Simulation summary

Crystal & Case & Method & Remark & Result \\
\hline
InGaZnO$_{4}$ with an amorphous structure & O atom (bonded to 1 Ga and 2 Zn; 3.01 Å from the defect) at interstitial H (charge -1; as H on metal; nearest metals Ga at 1.7 Å, Zn at 1.7 Å, Ga at 3.0 Å, In at 3.3 Å and Ga at 3.4 Å) & HSE06 on r2SCAN geometries & such values missed their lab check; a learned potential made the glass; the structure isn't a minimum in HSE06; usually not the lowest form at this charge & ¹⁷O quadrupole coupling constant (C_Q) 5.04 MHz \\
amorphous ternary oxide containing gallium and zinc in a mole ratio of 5 to 1 & O atom (bonded to 3 Ga at 1.87 to 1.98 Å), defect-free quenched configuration #1 & r2SCAN with semicore states & such values missed their lab check; a learned potential made the glass & ¹⁷O quadrupole coupling constant (C_Q) 3.75 MHz \\
amorphous ternary oxide containing indium and gallium in a mole ratio of 2 to 1 & O atom (bonded to 1 In and 2 Ga; 2.76 Å from the defect) at an O vacancy holding one H (charge -1; as H on metal; the missing O was bonded to 2 In and 1 Ga; nearest metals In at 1.8 Å, In at 2.2 Å, Ga at 2.9 Å, Ga at 3.2 Å and Ga at 3.2 Å) & HSE06 on r2SCAN geometries & such values missed their lab check; a learned potential made the glass; it may ionize in a larger cell; metals trap two of the electrons, and in HSE06 such forms are almost never as stable as charge +1 & ¹⁷O quadrupole coupling constant (C_Q) 5.22 MHz \\
amorphous 5:1:3 indium-gallium-zinc oxide & O atom (bonded to 4 In; 3.11 Å from the defect) at an O vacancy (charge 0; the missing O was bonded to 2 In and 1 Zn; nearest metals In at 1.4 Å, In at 2.1 Å, Zn at 2.2 Å, In at 3.2 Å and Zn at 3.3 Å) & r2SCAN meta-GGA & such values missed their lab check; a learned potential made the glass & ¹⁷O quadrupole coupling constant (C_Q) 2.42 MHz; asymmetry parameter η of the electric field gradient tensor 0.82 \\
amorphous In2O3 & O atom (bonded to 4 In at 2.08 to 2.54 Å), defect-free, quenched sample 2 & HSE06 on r2SCAN geometries & such values missed their lab check; a learned potential made the glass & ¹⁷O quadrupole coupling constant (C_Q) -2.74 MHz \\
amorphous ternary oxide containing indium and gallium in a mole ratio of 3 to 1 & O atom (bonded to 3 In and 1 Ga at 1.89 to 2.45 Å), defect-free quenched configuration #4 & LAK on r2SCAN geometries & such values missed their lab check; a learned potential made the glass & ¹⁷O quadrupole coupling constant (C_Q) 3.53 MHz \\
amorphous In-Ga-Zn oxide (In:Ga:Zn = 4:2:3) & O atom (bonded to 2 In and 2 Zn; 2.97 Å from the defect) at an O vacancy (charge 0; the missing O was bonded to 2 In, 1 Ga and 1 Zn; nearest metals In at 1.7 Å, Zn at 1.9 Å, In at 2.5 Å, Ga at 2.6 Å and Zn at 3.5 Å) & r2SCAN meta-GGA & such values missed their lab check; a learned potential made the glass; it may ionize in a larger cell & ¹⁷O quadrupole coupling constant (C_Q) -2.40 MHz; asymmetry parameter η of the electric field gradient tensor 0.85 \\
amorphous ternary oxide containing gallium and zinc in a mole ratio of 1 to 2 & O atom (bonded to 2 Ga and 1 Zn at 1.88 to 2.03 Å), defect-free quenched configuration #2 & HSE06 on r2SCAN geometries & such values missed their lab check; a learned potential made the glass & ¹⁷O quadrupole coupling constant (C_Q) 5.99 MHz \\
amorphous 2:1:1 indium-gallium-zinc oxide & O atom (bonded to 2 In and 1 Ga at 1.83 to 2.15 Å), defect-free quenched configuration #7 & r2SCAN with semicore states & such values missed their lab check; a learned potential made the glass & ¹⁷O quadrupole coupling constant (C_Q) 4.59 MHz \\
amorphous 10:1:1 indium-gallium-zinc oxide & O atom (bonded to 3 In and 1 Ga; 3.76 Å from the defect) at an O vacancy holding two H (charge 0; as two H on metals; the missing O was bonded to 3 In and 1 Zn; nearest metals In at 2.1 Å, In at 2.2 Å, Zn at 2.3 Å, In at 3.1 Å and In at 3.2 Å) & HSE06 on r2SCAN geometries & such values missed their lab check; a learned potential made the glass & ¹⁷O quadrupole coupling constant (C_Q) -3.34 MHz \\
amorphous 3:1:1 indium-gallium-zinc oxide & O atom (of a hydroxyl; neighbours In at 2.13 Å (which has 6 O), In at 2.35 Å (6 O), In at 2.63 Å (6 O); H at 0.991 Å; 0.99 Å from the defect) at an O vacancy holding two H (charge +2; as one H on metal and a hydroxyl; the missing O was bonded to 3 In; nearest metals In at 1.8 Å, In at 2.5 Å, In at 2.7 Å, Zn at 3.3 Å and In at 3.5 Å) & r2SCAN meta-GGA & such values missed their lab check; a learned potential made the glass; the sign means little, as η is near 1 & ¹⁷O quadrupole coupling constant (C_Q) 4.66 MHz; asymmetry parameter η of the electric field gradient tensor 1 \\
amorphous 1:2:1 indium-gallium-zinc oxide & O atom (bonded to 3 Ga; 2.93 Å from the defect) at an O vacancy (charge 0; the missing O was bonded to 1 In and 2 Ga; nearest metals Ga at 1.4 Å, In at 1.7 Å, Ga at 2.9 Å, Zn at 3.3 Å and Ga at 3.4 Å) & r2SCAN meta-GGA & such values missed their lab check; a learned potential made the glass & ¹⁷O quadrupole coupling constant (C_Q) 3.60 MHz; asymmetry parameter η of the electric field gradient tensor 0.58 \\
amorphous 3:2:1 indium-gallium-zinc oxide & O atom (bonded to 2 Ga and 1 Zn; 3.88 Å from the defect) at an O vacancy holding one H (charge -1; as H on metal; the missing O was bonded to 2 In and 2 Ga; nearest metals In at 2.0 Å, In at 2.3 Å, Ga at 2.3 Å, Ga at 2.3 Å and In at 2.9 Å) & LAK on r2SCAN geometries & such values missed their lab check; a learned potential made the glass; it may ionize in a larger cell; metals trap two of the electrons, and in HSE06 such forms are almost never as stable as charge +1 & ¹⁷O quadrupole coupling constant (C_Q) 3.57 MHz \\
amorphous 1:1:2 indium-gallium-zinc oxide & O atom (bonded to 2 In and 2 Zn at 1.96 to 2.28 Å), defect-free quenched configuration #5 & HSE06 on r2SCAN geometries & such values missed their lab check; a learned potential made the glass & ¹⁷O quadrupole coupling constant (C_Q) -1.99 MHz \\
amorphous In-Ga-Zn oxide (In:Ga:Zn = 3:1:2) & O atom (bonded to 3 In and 1 Zn; 3.77 Å from the defect) at interstitial H (charge -1; as H on metal; nearest metals Ga at 1.8 Å, In at 1.8 Å, Zn at 2.9 Å, In at 3.0 Å and In at 3.3 Å) & r2SCAN meta-GGA & such values missed their lab check; a learned potential made the glass; usually not the lowest form at this charge & ¹⁷O quadrupole coupling constant (C_Q) -1.14 MHz; asymmetry parameter η of the electric field gradient tensor 0.68 \\
amorphous ternary oxide containing indium and zinc in a mole ratio of 1 to 1 & O atom (bonded to 1 In and 3 Zn; 2.77 Å from the defect) at an O vacancy (charge +2; the missing O was bonded to 1 In and 3 Zn; nearest metals Zn at 2.0 Å, Zn at 2.2 Å, Zn at 2.5 Å, In at 2.6 Å and Zn at 3.4 Å) & HSE06 on r2SCAN geometries & such values missed their lab check; a learned potential made the glass & ¹⁷O quadrupole coupling constant (C_Q) -2.57 MHz \\